Calculated properties

Cd4SSeTe2 (R3m), at 3 GPa; TASK; density of states within about 0.2 eV of the Fermi level: 0.123 states/eV per atom
Ta4InC2P (P-6m2); GGA-PBEsol; density of states within about 0.2 eV of the Fermi level: 0.378 states/eV per atom; shear modulus (Hill average): 119.9 GPa; Young's modulus (Hill average): 301.9 GPa; elastic constant C11: 343.5 GPa; elastic constant C12: 91.79 GPa; elastic constant C13: 170.7 GPa
divanadium nitride (Pnnm); HSE; density of states within about 0.2 eV of the Fermi level: 0.443 states/eV per atom; shear modulus (Hill average): 157.1 GPa; Young's modulus (Hill average): 400.8 GPa; Poisson's ratio (Hill average): 0.276; longitudinal speed of sound in a polycrystal: 8.920 km/s; transverse speed of sound in a polycrystal: 4.963 km/s
In3AlNSb3 (Amm2), shear strain of +3% between the [010] and [001] directions; GGA-PBEsol; density of states within about 0.2 eV of the Fermi level: 0.259 states/eV per atom; energy relative to the unstrained cell: 1.616 meV/atom; shear stress: 0.626 GPa